Simulation summary

Compound; Space group; Case; Functional; Remark; Largest on-site spin moment [Bohr magnetons]; experiment
HoVO4; I41/amd; (110) surface, 7.5 Å film; DFT (r2SCAN); -; 3.950; -
Ti2HfMgO7; #5; Ti_i^0, 33-atom cell; DFT-PBEsol; -; 0.614; -
RuRbCl6; #166; -; N12; -; 1.793; -
Ta2CuO6; #44; -; vdW-DF2; -; 0.570; -
BiMnO4(110); #141; 5.1 Å film; DFT (r2SCAN); -; 1.520; -
ilmenite-type TiNiO3; -; -; EV93; not the ground state; 1.571; ordered moment = 2.2 μB (trigonal, for Ni, 4.2 K)
MgCaO2; -; (010) slab, about 9 Å thick, with Cu for the outermost Mg; hybrid DFT (HSE06); -; 0.705; -
ZrMnSrN3(010); #11; 9.9 Å film; DFT-PBEsol; doubtful; 1.320; -
MoZrO4; #141; -; HISS; -; 1.477; -
Ni3Pt2Co2(100); #12; 12.0 Å film; hybrid DFT (HSE06); doubtful: the cells may be in different spin or electronic states, so their differences needn't come from the stated change; 2.379; -
UBaSi2O8; #63; H_i^0, 24-atom cell; hybrid DFT (HSE06); doubtful: differences from other cells or methods may come from unequal k-meshes, smearings or other settings; 0.664; -
CrAs2(100); #36; 9.1 Å film; DFT (r2SCAN); -; 3.449; -
Fr4TeO5; #79; Ta_Te, 1 in 4; DFT-PBEsol; doubtful: the cell's symmetry or starting geometry may have kept it from a lower structure; 0.234; -
FeTeO3F; #14; -; DFT-PBEsol; not the ground state; 3.874; -
VMg2I6; #162; atomically thin sheet, 1 layer; HSE12; -; 2.686; -
MnLi2TeO6; #5; -; r²SCAN+rVV10; -; 2.616; -